DFT results

Compound  Case  Functional  Remark  Mean reaction energy per molecule [eV]
amorphous HfO2 surface with an OH density of 6.7 nm⁻²  full inhibitor layer of 1-octanethiol (bound by OctSH + OH* → C8H17S* + H2O), 1.19 nm² slab cell, inhibitor loading 4.2 molecules/nm²  ωB97M-V//r2SCAN+rVV10  r2SCAN+rVV10 missed its lab check on layers' densities and losses; one patch of a glass that a learned potential made; the full layer is unfavourable at 200 °C and 100 Pa  -0.30
clean TiN(100)  full inhibitor layer of 1,3-diisopropylimidazol-2-ylidene (bound by IiPr → C9H15N2* + ½ H2), 1.78 nm² slab cell, inhibitor loading 1.7 molecules/nm²  RPBE//r2SCAN+rVV10  r2SCAN+rVV10 missed its lab check on layers' densities and losses; its electronic state is in doubt  0.87